At the r2SCAN+rVV10 level, the band of the torsion of OH bonded to Si (mixed with the symmetric N-C stretch of CH3 bonded to N; the higher in wavenumber of 2 such; one mode per cell) at the reacting site after the step O-H* + SiMe2(NMe2)2 → O-SiMe(NMe2)2* + CH4 on amorphous SiO₂ with 4.1 OH/nm² (1.5 nm² cell) (remark: one small patch, and a learned potential made the glass; the product may have lower forms) shows a share of the assigned vibration in the band of 51 %.